Sc$_{3}$TiN$_{4}$ in Cmmm, no. 65, neutral missing Ti atom (v$_{Ti}$), 32-atom cell, μ$_{i}$ = μ$_{i}$(pure element); DFT-PBEsol; formation energy 6.41 eV